DFT results

Task: estimate the GGA-PBEsol result for ZnHg₄Se₂Te₃ (space group Cm).
Answer: energy of formation -0.22 eV/atom

Q: What does r²SCAN give for BaPbNCl (space group Pmm2) (at 3 GPa)?
A: The longest distance from Pb to its first shell of neighbours is 2.302 Å and the change in volume is -7.015 %.

Task: estimate the revTPSS result for LiHfRhPb (space group F-43m).
Answer: hole mass (harmonic mean over directions) 0.573 m_e

Task: estimate the r²SCAN result for K₂LiScBr₆ (space group P4/mcc).
Answer: energy of formation -2.03 eV/atom

Task: estimate the PET-OMAD-S (machine-learned potential) result for Mg₅RhAg (space group P4/mmm).
Answer: volume 19.4 Å³/atom

Task: estimate the MACE-MPA-0 (machine-learned potential) result for TiZnAl (space group P6₃/mmc) ([1-100] axis strained uniaxially by +1%).
Answer: energy relative to the unstrained cell 1.023 meV/atom and uniaxial stress, positive in tension 2.105 GPa

Q: What does HSE give for TiNi₄S₄ (space group I-42m)?
A: The density of states within about 0.2 eV of the Fermi level is 0.522 states/eV per atom.

Q: What does DFT-LDA give for InCu₂Sb (space group P2₁/m)?
A: The density of states within about 0.2 eV of the Fermi level is 0.320 states/eV per atom.

Q: What does DFT-LDA give for Ca₄O₂TeSe (space group Amm2)?
A: The calculated band gap is 1.34 eV.

Task: estimate the M05-2X result for Ba₃CaHf₂S₈ (space group P-3m1).
Answer: calculated smallest direct gap 5.497 eV

Q: What does HSE give for Eu₂AgAuAs₂ (space group P-6m2)?
A: The density of states within about 0.2 eV of the Fermi level is 0.021 states/eV per atom, the spin polarisation near the Fermi level is 51.27 % and the largest spin moment on one atom is 6.709 μB.

Task: estimate the GGA-PBEsol result for Mn₆ZnSn (space group Pm) (at 2 gigapascals).
Answer: density of states within about 0.2 eV of the Fermi level 1.110 states/eV per atom, spin polarisation near the Fermi level -11.00 % and largest spin moment on one atom 2.240 μB

Task: estimate the r²SCAN result for Ru₃CoAgAl₄ (space group Fmm2).
Answer: volume 13.9 Å³/atom

Task: estimate the r2SCAN+D4+SOC result for HgCu₅ (space group Amm2).
Answer: density of states within about 0.2 eV of the Fermi level 0.270 states/eV per atom and energy relative to the P-62m structure 34.74 meV/atom

Task: estimate the r2SCAN+D3(BJ) result for C₁₈H₁₄N₂O₂Te₂ (space group P2₁/c).
Answer: mean distance from the Te site to its 2 nearest neighbours 2.097 Å

Task: estimate the r²SCAN result for HgAlInS₂Te₂ (space group C2).
Answer: mean electron mass 0.18 m_e